Simulation summary

At the PBE level, Ga4Al2P5As (Pmm2) (3 GPa) shows a calculated band gap of 1.46 eV.

At the AM05 level, In2SeS (Pmn2_1) (2 GPa) shows a calculated band gap of 0.58 eV.

At the PBEsol level, cubic rubidium trifluorocadmate shows a calculated band gap of 3.05 eV.

At the PBE+D3(BJ) level, Mo2SSe3 (P-3m1) (P-3m1 order with 20% unlike pairs) shows a calculated band gap of 0.49 eV.

At the GW (G₀W₀@PBE) level, Be2AsI (P3m1) shows a calculated band gap of 2.21 eV.

At the PBE level, a sheet of Sb4S3Te3 (+2% biaxial strain in its plane) shows a calculated band gap of 0.81 eV.

At the HSEsol level, a sheet of copper difluoride (biaxial in-plane strain ε = -1.2%) shows a calculated band gap of 4.69 eV.

According to rSCAN, Sn6Ge3Si (R3m) (+0.8% (0001) biaxial strain) has a calculated band gap of 0.00 eV.

According to LDA, hafnium zirconate (C2/m) (+1% (010) biaxial strain) has a calculated band gap of 3.23 eV.

At the revPBE level, InAg2BiSb2 (R3m) shows a calculated band gap of 0.00 eV.

At the AM05 level, PtNi3Cu2Al4 (P3m1) shows a calculated band gap of 0.00 eV.

At the LDA level, GeSi7 (R3m) shows a calculated band gap of 0.41 eV.

According to r2SCAN, KLaSn2S6 (P4/mmm) has a calculated band gap of 0.00 eV.

At the LDA level, Cu2PbSnS5 (P3m1) (at 0.5 GPa) shows a calculated band gap of 0.00 eV.

According to GW (G₀W₀@PBE), 2H-tungsten(IV) selenide (-2% (0001) biaxial strain) has a calculated band gap of 1.26 eV. In the lab, unstrained WSe2 (P63/mmc) shows a band gap of 1.2 eV (indirect).

According to PBE+D3, InSn (P63/mmc) (-0.5% biaxial strain in the (11-20) plane) has a calculated band gap of 0.00 eV. Experiment gives unstrained InSn (phase not stated) a band gap of 0 eV (a metal, no gap).